{"compound": "PtTe (101̄0) surface", "space_group": "P6₃/mmc", "system": "t_film = 14.6 Å", "method": "DFT (PBEsol)", "computed bandgap [eV]": 0.0, "experiment": "bulk PtTe (orthorhombic): band gap = 0 eV (a metal, no gap)"}
{"compound": "CdZnO₂ (112̄0) surface", "space_group": "R3m", "system": "t_film = 6.6 Å", "method": "MACE-MPA-0+D3(BJ) (machine-learned potential)", "surface energy σ [J m⁻²]": 0.9}
{"compound": "Al₂B₃N₂P₃", "space_group": "Cm", "method": "DFT (LDA)", "ΔHf [eV atom⁻¹]": -0.5}
{"compound": "karrooite (MgTi₂O₅)", "space_group": "Cmcm", "system": "(001) facet, t_film = 10.1 Å", "method": "DFT (PBE)", "ionization energy [eV]": 6.1}